orthorhombic KCaF3 (Pnma) | r²SCAN | mean net atomic charge of K from Bader analysis: 0.89 e | mean net atomic charge of Ca from Bader analysis: 1.66 e | mean net atomic charge of F from Bader analysis: -0.85 e
Y2RhP (yttrium rhodium phosphide) (Amm2) | r²SCAN | mean net atomic charge of Y from Bader analysis: 1.68 e | mean net atomic charge of Rh from Bader analysis: -1.65 e | mean net atomic charge of P from Bader analysis: -1.70 e
Sr-Pt-Al compound Sr2Pt3Al9 (C2/c) | r²SCAN | mean net atomic charge of Sr from Bader analysis: 1.20 e | mean net atomic charge of Pt from Bader analysis: -4.35 e | mean net atomic charge of Al from Bader analysis: 1.18 e
C28H32Cl2MnN8O2 (P-1) | r2SCAN+rVV10 | mean net atomic charge of N from Bader analysis: -1.33 e | mean net atomic charge of H from Bader analysis: 0.16 e | mean net atomic charge of Mn from Bader analysis: 1.55 e | mean net atomic charge of C from Bader analysis: 0.29 e | mean net atomic charge of O from Bader analysis: -1.27 e | mean net atomic charge of Cl from Bader analysis: -0.79 e
ordered Hf0.5Ti1.5N (P-3m1) | r²SCAN | mean net atomic charge of Hf from Bader analysis: 0.54 e | mean net atomic charge of Ti from Bader analysis: 1.09 e | mean net atomic charge of N from Bader analysis: -1.91 e
Sc-Zr-Zn compound Sc2Zr3Zn3 (Immm) | r²SCAN | mean net atomic charge of Sc from Bader analysis: 1.03 e | mean net atomic charge of Zr from Bader analysis: 0.63 e | mean net atomic charge of Zn from Bader analysis: -1.32 e
Ag-Au-Al compound Ag4Au5Al (P4/mmm) | r²SCAN | mean net atomic charge of Ag from Bader analysis: 0.21 e | mean net atomic charge of Au from Bader analysis: -0.57 e | mean net atomic charge of Al from Bader analysis: 2.01 e
Nb-Co-Zn compound Nb3Co8Zn (R3m) | r²SCAN | mean net atomic charge of Nb from Bader analysis: 0.98 e | mean net atomic charge of Co from Bader analysis: -0.38 e | mean net atomic charge of Zn from Bader analysis: 0.11 e
Cu2ZnGeSe2S2 (Pmn21) | r²SCAN | mean net atomic charge of Cu from Bader analysis: 0.49 e | mean net atomic charge of Zn from Bader analysis: 0.89 e | mean net atomic charge of Ge from Bader analysis: 1.17 e | mean net atomic charge of Se from Bader analysis: -0.66 e | mean net atomic charge of S from Bader analysis: -0.85 e
Hf3Ga2Sb (hafnium gallium antimonide) (Pbcm) | r²SCAN | mean net atomic charge of Hf from Bader analysis: 1.24 e | mean net atomic charge of Ga from Bader analysis: -1.08 e | mean net atomic charge of Sb from Bader analysis: -1.56 e
Au4SnSb (C2/m) | r²SCAN | mean net atomic charge of Au from Bader analysis: -0.39 e | mean net atomic charge of Sn from Bader analysis: 0.85 e | mean net atomic charge of Sb from Bader analysis: 0.71 e
Li3MnBr6 (P21/c) | r2SCAN+U+rVV10 | mean net atomic charge of Li from Bader analysis: 0.91 e | mean net atomic charge of Mn from Bader analysis: 1.44 e | mean net atomic charge of Br from Bader analysis: -0.69 e
K2LiRh3F12 (R-3m) | r²SCAN | mean net atomic charge of K from Bader analysis: 0.94 e | mean net atomic charge of Li from Bader analysis: 0.92 e | mean net atomic charge of Rh from Bader analysis: 1.68 e | mean net atomic charge of F from Bader analysis: -0.65 e
Sc4Ta2Ga3N3 (scandium tantalum gallium nitride) (C2/c) | r²SCAN | mean net atomic charge of Sc from Bader analysis: 1.59 e | mean net atomic charge of Ta from Bader analysis: 1.26 e | mean net atomic charge of Ga from Bader analysis: -1.05 e | mean net atomic charge of N from Bader analysis: -1.91 e
C22H22CoN8O6S2 (P-1) | r2SCAN+rVV10 | mean net atomic charge of Co from Bader analysis: 1.41 e | mean net atomic charge of C from Bader analysis: 0.31 e | mean net atomic charge of O from Bader analysis: -1.41 e | mean net atomic charge of N from Bader analysis: -1.33 e | mean net atomic charge of H from Bader analysis: 0.19 e | mean net atomic charge of S from Bader analysis: 3.40 e
Cs2RbBr3 (P-3m1) | r2SCAN+rVV10 | mean net atomic charge of Cs from Bader analysis: 0.83 e | mean net atomic charge of Rb from Bader analysis: 0.84 e | mean net atomic charge of Br from Bader analysis: -0.84 e
D022 VPt3 (I4/mmm) | r²SCAN | mean net atomic charge of V from Bader analysis: 1.42 e | mean net atomic charge of Pt from Bader analysis: -0.47 e
CuTaS2 (copper tantalum sulfide) (P63mc) | r²SCAN | mean net atomic charge of Cu from Bader analysis: 0.53 e | mean net atomic charge of Ta from Bader analysis: 1.59 e | mean net atomic charge of S from Bader analysis: -1.06 e
PrMgGa (P-62m) | r²SCAN | mean net atomic charge of Pr from Bader analysis: 1.25 e | mean net atomic charge of Mg from Bader analysis: 1.29 e | mean net atomic charge of Ga from Bader analysis: -2.54 e
RbAg(NO3)2 (P21/c) | r²SCAN | mean net atomic charge of Rb from Bader analysis: 0.91 e | mean net atomic charge of Ag from Bader analysis: 0.78 e | mean net atomic charge of N from Bader analysis: 0.89 e | mean net atomic charge of O from Bader analysis: -0.58 e
BaSrYCu4O8 (Amm2) | r²SCAN | mean net atomic charge of Ba from Bader analysis: 1.56 e | mean net atomic charge of Sr from Bader analysis: 1.63 e | mean net atomic charge of Y from Bader analysis: 2.24 e | mean net atomic charge of Cu from Bader analysis: 1.11 e | mean net atomic charge of O from Bader analysis: -1.23 e
GdCuSnSe3 (Cmcm) | r²SCAN | mean net atomic charge of Gd from Bader analysis: 1.81 e | mean net atomic charge of Cu from Bader analysis: 0.28 e | mean net atomic charge of Sn from Bader analysis: 1.04 e | mean net atomic charge of Se from Bader analysis: -1.04 e
Ti2CrNiRh2Al2 (P-4m2) | r²SCAN | mean net atomic charge of Ti from Bader analysis: 1.38 e | mean net atomic charge of Cr from Bader analysis: -0.10 e | mean net atomic charge of Ni from Bader analysis: -0.94 e | mean net atomic charge of Rh from Bader analysis: -2.39 e | mean net atomic charge of Al from Bader analysis: 1.53 e
Cd3PI2Cl (Pm) | r2SCAN+rVV10 | mean net atomic charge of Cd from Bader analysis: 0.78 e | mean net atomic charge of P from Bader analysis: -0.81 e | mean net atomic charge of I from Bader analysis: -0.44 e | mean net atomic charge of Cl from Bader analysis: -0.65 e
RbK2Cu3Sb2 (R-3m) | r2SCAN+rVV10 | mean net atomic charge of Rb from Bader analysis: 0.75 e | mean net atomic charge of K from Bader analysis: 0.75 e | mean net atomic charge of Cu from Bader analysis: -0.15 e | mean net atomic charge of Sb from Bader analysis: -0.89 e
Y-Cu-Zn compound Y3Cu8Zn (R3m) | r²SCAN | mean net atomic charge of Y from Bader analysis: 1.56 e | mean net atomic charge of Cu from Bader analysis: -0.56 e | mean net atomic charge of Zn from Bader analysis: -0.18 e
Ca2AgZn4Si3 (calcium silver zinc silicide) (P-4m2) | r²SCAN | mean net atomic charge of Ca from Bader analysis: 1.40 e | mean net atomic charge of Ag from Bader analysis: -0.47 e | mean net atomic charge of Zn from Bader analysis: -0.03 e | mean net atomic charge of Si from Bader analysis: -0.74 e
YGa2Ge (P4/mmm) | r²SCAN | mean net atomic charge of Y from Bader analysis: 1.54 e | mean net atomic charge of Ga from Bader analysis: -0.36 e | mean net atomic charge of Ge from Bader analysis: -0.82 e
Zr-Cu-Al compound Zr2Cu2Al (Cmmm) | r²SCAN | mean net atomic charge of Zr from Bader analysis: 1.23 e | mean net atomic charge of Cu from Bader analysis: -1.14 e | mean net atomic charge of Al from Bader analysis: -0.18 e
Sr2NiGa7 (P-4m2) | r²SCAN | mean net atomic charge of Sr from Bader analysis: 1.36 e | mean net atomic charge of Ni from Bader analysis: -0.45 e | mean net atomic charge of Ga from Bader analysis: -0.32 e
BaUI6 (Cc) | r2SCAN+rVV10 | mean net atomic charge of Ba from Bader analysis: 1.52 e | mean net atomic charge of U from Bader analysis: 1.99 e | mean net atomic charge of I from Bader analysis: -0.59 e
TaMoSe4 (tantalum molybdenum selenide) (P-6m2) | r2SCAN+rVV10 | mean net atomic charge of Ta from Bader analysis: 1.61 e | mean net atomic charge of Mo from Bader analysis: 1.09 e | mean net atomic charge of Se from Bader analysis: -0.68 e